Computed values

acetylacetone (enol) adsorbed on β-Si3N4(0001) with 6.0 Cl and 6.0 NH per nm², non-dissociative adsorption, θ = 0.67 nm⁻² by r2SCAN+rVV10 -> nearest nonbonded approach of adsorbate C to surface Cl 3.28 angstrom